DFT results

According to GGA-PBEsol, CaCr₂Se₄ (P2/m) has a maximum local spin moment of 2.937 Bohr magnetons. According to HSE12s, Sc₂CuAl (P4/mmm) has a DOS near EF (about ±0.4 eV) of 0.498 states/eV per atom. At the HSE06 level, the (010) surface of Hf2NiP (P21/m) (3.6 Å film) shows a computed band-gap energy of 0.00 eV. According to PET-OMat-S (machine-learned potential), Al₃InGa₂Te₆ (Cm) has a G_VRH of 16.16 GPa, a Young's modulus (Voigt–Reuss–Hill average) of 37.91 GPa, a highest Γ-point phonon frequency of the simulation cell of 246.9 1/cm, an E_mix (ref. In₂GaTe₃ and Al₂GaTe₃, both C2/m) of -5.432 meV per atom, a Hill-averaged Poisson ratio of 0.173 and a polycrystalline P-wave velocity of 2.679 km s⁻¹.